At the GGA-PBEsol level, Cu3As2O8 [P-1] (-2.25% uniaxial strain along [100], other dimensions held) (remark: not the ground state) shows a net spin moment of 0.18 μB/atom.
According to HSE, CoCrF₆ [R-3] has a net spin moment of 0.12 μB/atom.
At the GGA-PBEsol level, Ce₂PdPt₅Al₄ [Cmmm] shows a net spin moment of 0.11 μB/atom.
At the DFT-LDA level, V₃S₂Te₄ [P3m1] shows a net spin moment of 0.18 μB/atom.
At the v2-sregTM level, MnFeCoNi5 [Amm2] shows a net spin moment of 1.36 μB/atom.
At the AM05 level, Ir₅Co₇ [P3m1] (remark: not the ground state) shows a net spin moment of 0.97 μB/atom.
At the vdW-DF-cx level, Co3Ga [Fm-3m] shows a net spin moment of 0.99 μB/atom.
At the HISS level, TmNiGe [P6₃/mmc] (on the lattice of TmAuGe) shows a net spin moment of 0.66 μB/atom.
According to r2SCAN+rVV10, Fe₃As₂O₈ [P-1] (+2% biaxial strain in the (001) plane, other dimensions held) has a net spin moment of 0.92 μB/atom.
According to PBEsol+SOC, CeAuOS [Cmme] (+3.6% shear strain between [010] and [001]) has a net spin moment of 0.20 μB/atom.
At the r²SCAN level, Na₃Mn₂SbO₆ [C2/m] shows a net spin moment of 0.00 μB/atom.
At the HSE level, CrAl [Fd-3m] (+1.5% biaxial strain in the (110) plane) shows a net spin moment of 0.00 μB/atom.
At the rVV10 level, FeV₂TeSe₅ [Cm] shows a net spin moment of 0.23 μB/atom.
At the LDA+SOC level, Mn₂CoInN [P4/mmm] shows a net spin moment of 0.52 μB/atom.
At the r2SCAN+rVV10 level, Sr2CoO3H [Immm] shows a net spin moment of 0.22 μB/atom.
At the DFT-LDA level, Co₆BSiGe [P-6] (spins ferromagnetic) shows a net spin moment of 0.45 μB/atom.